Q: What does r2SCAN+D4 give for neutral Va_Sb in monoclinic ordered InAs0.6Sb0.4 (#12) (pure-element reservoirs, 30-atom supercell)?
A: The formation enthalpy is 0.1 eV.

Task: estimate the mBEEF result for neutral Va_Ga (site 1 of 2) in orthorhombic Ga3AlP2Sb2 (#35) (pure-element reservoirs, 32-atom supercell) (remark: doubtful: it includes the strain energy of another functional's geometry).
Answer: formation enthalpy 2.7 eV

Q: What does GGA-PBEsol give for a neutral Cr-on-Cu antisite in Zr2CrIr2CuAl2 (P-4m2) (32-atom cell, from the pure elements)?
A: The formation enthalpy is 0.9 eV.

Task: estimate the SG4 result for neutral Va_Mo in hexagonal Zr3Nb2MoN6 (#187) (pure-element reservoirs, 48-atom supercell) (remark: doubtful: it includes the strain energy of another functional's geometry).
Answer: formation enthalpy 1.2 eV

Q: What does r2SCAN+SOC give for a neutral Cu-on-As antisite in RbNaCuAs (P21/m) (32-atom cell, from the pure elements) (remark: doubtful: it includes the strain energy of another functional's geometry)?
A: The formation enthalpy is 3.9 eV.

Task: estimate the DFT-LDA result for neutral Sb_i in cubic Ba2MgSbO6 (#225) (pure-element reservoirs, 30-atom supercell) (remark: doubtful: it includes the strain energy of another functional's geometry).
Answer: formation enthalpy 0.3 eV

Q: What does N12 give for a neutral C interstitial in Ru4Al3B2 (P4/mmm) (36-atom cell, from the pure elements) (remark: doubtful: it includes the strain energy of another functional's geometry)?
A: The formation enthalpy is 2.8 eV.

Task: estimate the HSE result for neutral P_As (site 1 of 3) in orthorhombic Al7P2As5 (#44) (pure-element reservoirs, 28-atom supercell).
Answer: formation enthalpy -0.2 eV

Task: estimate the GGA-PBEsol result for neutral Va_Si (4-fold site) in tetragonal YNi3Si3 (#139) (pure-element reservoirs, 28-atom supercell).
Answer: formation enthalpy 2.6 eV

Task: estimate the r2SCAN+rVV10 result for neutral Va_F (site 1 of 4) in monoclinic TlInTiF6 (#8) (pure-element reservoirs, 36-atom supercell) (remark: doubtful: it includes the strain energy of another functional's geometry).
Answer: formation enthalpy 5.2 eV

Task: estimate the MACE-MPA-0 (machine-learned potential) result for neutral Sn_Ge (site 2 of 7) in monoclinic ordered Sn0.375Ge0.4375Si0.1875 (#6) (pure-element reservoirs, 32-atom supercell).
Answer: formation enthalpy 0.0 eV

Task: estimate the r2SCAN+D3(BJ)-ATM result for a neutral Mo-on-Ta antisite (site 4 of 5) in Ta7Mo (Pmmm) (32-atom cell, Mo-rich).
Answer: formation enthalpy -0.2 eV